First-principles data

Zr2Pd (I4/mcm, #140) by r2SCAN meta-GGA => CIE L* 82, a* value 2, colour coordinate b* 6, chroma C* 7
CaNiAs2 (I-4m2, #119) by r2SCAN meta-GGA => CIE L* 70, a* value -3, colour coordinate b* -2, chroma C* 3
SrCuAu (P-6m2, #187) by r2SCAN meta-GGA => CIE L* 75, a* value 4, colour coordinate b* 0.00, chroma C* 4
BaIr2B2 (Fddd, #70) by r2SCAN meta-GGA => CIE L* 71, a* value -1, colour coordinate b* -4, chroma C* 4
Sc4InGaO (Cmcm, #63) by r2SCAN meta-GGA => CIE L* 74, a* value 4, colour coordinate b* 4, chroma C* 5
Ag2ZnAl (P4/mmm) by r2SCAN meta-GGA => CIE L* 85, a* value 0.00, colour coordinate b* -1, chroma C* 1
ZrTi4Co5 (P4/mmm, #123) by r2SCAN meta-GGA => CIE L* 75, a* value 2, colour coordinate b* -4, chroma C* 5
Rb3Y2ThS6 (C2/m, #12) by r2SCAN+rVV10 => CIE L* 42, a* value -4, colour coordinate b* -6, chroma C* 7
ScPd2ZnGa2 (P-3m1) by r2SCAN meta-GGA => CIE L* 79, a* value 9, colour coordinate b* 13, chroma C* 16
Y2Au4Zn5 (Fmmm, #69) by r2SCAN meta-GGA => CIE L* 82, a* value 0.00, colour coordinate b* 9, chroma C* 9
Sc4CCl5 (C2/m, #12) by r2SCAN meta-GGA => CIE L* 64, a* value -13, colour coordinate b* 24, chroma C* 27
Y2H2S (P-3m1) by r2SCAN meta-GGA => CIE L* 69, a* value 3, colour coordinate b* -2, chroma C* 3
Zr2ZnGa9 (P4/mmm, #123) by r2SCAN meta-GGA => CIE L* 87, a* value 1, colour coordinate b* -1, chroma C* 2
CrTeSe (P3m1, #156) by r2SCAN+rVV10 => CIE L* 67, a* value -6, colour coordinate b* -8, chroma C* 10
MgIr4 (I4/m) by r2SCAN meta-GGA => CIE L* 86, a* value 0.00, colour coordinate b* -2, chroma C* 2
Sr2PtGaN (P2_1/m, #11) by r2SCAN meta-GGA => CIE L* 61, a* value 10, colour coordinate b* -2, chroma C* 10
Ti2CuSb3 (P-4m2, #115) by r2SCAN meta-GGA => CIE L* 75, a* value 0.00, colour coordinate b* -4, chroma C* 4
Rh4IrPt4 (I4/mmm, #139) by r2SCAN meta-GGA => CIE L* 91, a* value 0.00, colour coordinate b* 3, chroma C* 3
La2Mg4NiAg (Amm2, #38) by r2SCAN meta-GGA => CIE L* 84, a* value 0.00, colour coordinate b* 3, chroma C* 4
Ca2Mg3Cu (P6_3/mmc, #194) by r2SCAN meta-GGA => CIE L* 91, a* value -3, colour coordinate b* 12, chroma C* 13
Rh2NbIn (Fm-3m, #225) by r2SCAN meta-GGA => CIE L* 74, a* value 5, colour coordinate b* -9, chroma C* 10
MnCo3 (I4/mmm, #139) by r2SCAN meta-GGA => CIE L* 81, a* value 0.00, colour coordinate b* 5, chroma C* 5
La8AuSn2 (C2/m, #12) by r2SCAN meta-GGA => CIE L* 80, a* value 1, colour coordinate b* 3, chroma C* 3
LaYMg6 (P-6m2, #187) by r2SCAN meta-GGA => CIE L* 85, a* value -4, colour coordinate b* 6, chroma C* 7
Nb6Mo (C2/m, #12) by r2SCAN meta-GGA => CIE L* 81, a* value 2, colour coordinate b* -1, chroma C* 2
MnIr3 (Pm-3m, #221) by r2SCAN meta-GGA => CIE L* 85, a* value 2, colour coordinate b* -2, chroma C* 3
YMg3 (Pm-3m, #221) by r2SCAN meta-GGA => CIE L* 76, a* value 6, colour coordinate b* 7, chroma C* 9
LaPtGeO (P4/nmm, #129) by r2SCAN meta-GGA => CIE L* 66, a* value -8, colour coordinate b* -3, chroma C* 8
Hf4Zn3Al (Pmm2) by r2SCAN meta-GGA => CIE L* 72, a* value 2, colour coordinate b* 5, chroma C* 5
Ru6Ga5Ge (Cmmm, #65) by r2SCAN meta-GGA => CIE L* 66, a* value -7, colour coordinate b* -13, chroma C* 15
Ca3AuSi3 (C2/m, #12) by r2SCAN meta-GGA => CIE L* 71, a* value 0.00, colour coordinate b* -2, chroma C* 2
Nb3V2B6 (Cmmm, #65) by r2SCAN meta-GGA => CIE L* 77, a* value 1, colour coordinate b* 3, chroma C* 3